Simulation summary

BCl3 adsorbed on Ir(111); detailed balance with unit sticking on r2SCAN+rVV10//rev-vdW-DF2 (remark: the same calculation in rev-vdW-DF2 missed its lab check on binding energies); log10 of the rate constant for desorption in s⁻¹ at 200 °C: 0.4; log10 of the rate constant for desorption in s⁻¹ at 300 °C: 3.2; log10 of the rate constant for desorption in s⁻¹ at 400 °C: 5.1
HF adsorbed on Si-terminated MnP-type RhSi(011) (axes b < a < c); detailed balance with unit sticking on rev-vdW-DF2 (remark: this method missed its lab check on binding energies); log10 of the rate constant for desorption in s⁻¹ at 200 °C: 10.9; log10 of the rate constant for desorption in s⁻¹ at 300 °C: 11.3; log10 of the rate constant for desorption in s⁻¹ at 400 °C: 11.6
SiBr3N(CH3)2 adsorbed on Si-terminated hexagonal MoSi2(10-11); detailed balance with unit sticking on r2SCAN+rVV10//rev-vdW-DF2 (remark: the same calculation in rev-vdW-DF2 missed its lab check on binding energies); log10 of the rate constant for desorption in s⁻¹ at 200 °C: 10.8; log10 of the rate constant for desorption in s⁻¹ at 300 °C: 12.0; log10 of the rate constant for desorption in s⁻¹ at 400 °C: 12.8
CH3CH2CH2CH3 adsorbate on the Al/Rh-terminated RhAl(110) facet; detailed balance with unit sticking on rev-vdW-DF2 (remark: this method missed its lab check on binding energies); log10 of the rate constant for desorption in s⁻¹ at 200 °C: 10.7; log10 of the rate constant for desorption in s⁻¹ at 300 °C: 11.6; log10 of the rate constant for desorption in s⁻¹ at 400 °C: 12.1